ordered Ga0.2Al0.8, (001)-oriented film, approx. thickness: 12 Å, orientation: {311} (parent cubic basis) by MS2 -> work function 4.1 eV
monoclinic S4SbV (#10), two-dimensional crystal, 2 ML by PBE+D3(BJ) (remark: doubtful) -> work function 5.6 eV
rhombohedral AuCu4(10-11) surface (#166), 9.2 Å thick film by LDA -> work function 5.1 eV
B20 CoSi (P213), (001) surface, 6.6 Å film by PBEsol -> work function 4.7 eV [experiment: CoSi (P213): work function = 4.87 eV (polycrystal)]
tetragonal Al4Ni(110) surface (#87), 17.3 Å thick film by PBE+D2 -> work function 4.4 eV
tellurium-I(0001) surface, 10.0 Å thick film by PW91 -> work function 4.5 eV [experiment: Te (hexagonal, P3121): work function = 4.95 eV]
rhombohedral I2La2Te (#166), two-dimensional crystal, 1-layer-thick film by revPBE+D3(BJ) -> work function 3.7 eV
monoclinic PdSi6Sr2Zn(010) surface (#8), 8.8 Å thick film by WC -> work function 3.4 eV
barium silicide, (11-20)-oriented film, ≈10 Å thick, Ba → Sr substitution at the outermost Ba sites by LDA -> work function 3.7 eV
hexagonal MoN2Zr(11-20) surface (#187), 4.5 Å thick film by PBE -> work function 3.5 eV
cubic Ag2CdLi(110) surface (#225), 4.7 Å thick film by PBE+D3 -> work function 3.8 eV
trigonal CHf2N2Zr(10-10) surface (#164), 8.4 Å thick film by PBE -> work function 3.8 eV
B20 nickel monosilicide(001) surface (#198), 6.8 Å thick film by PW91 -> work function 4.5 eV [experiment: NiSi (Pnma): work function = 4.82 eV]
YB2, (11-20) film, about 10 Å thick, with Zr for the outermost Y by PBEsol -> work function 3.9 eV
C2Hf3N, (001)-oriented film, film thickness ~14 Å by PBEsol -> work function 3.3 eV
iron dibromide, two-dimensional crystal by PBE -> work function 5.1 eV